First-principles data

Within hybrid DFT (HSE06), an Ir dopant on an In site in bixbyite diindium trioxide [Ia-3, #206] (charge +1, spin 1/2, on the In site with 6 O at a mean 2.18 Å, about Ci symmetry, nucleus: In with 6 O at 2.11 to 2.22 Å, 3.83 Å from the atom with the most spin, mean of 4 alike) (remark: the isotropic part lacks core polarization) is found to have a ¹¹⁵In hyperfine A-tensor eigenvalue with the smallest absolute value of 7.67 MHz, an intermediate-magnitude principal value of the ¹¹⁵In hyperfine tensor of 7.85 MHz and an A(¹¹⁵In) principal value (largest in magnitude) of 11.1 MHz.